DFT results

When a vanadium atom occupying a Ti lattice site in a sheet of titanium disulfide (1 out of 12) is calculated with DFT-PBE (remark: doubtful), the substitution energy is 1.59 eV.
We ran MACE-MPA-0 (machine-learned potential) on ScInAl2O6 (R3, No. 146) and found that its formation energy is -2.88 eV per atom.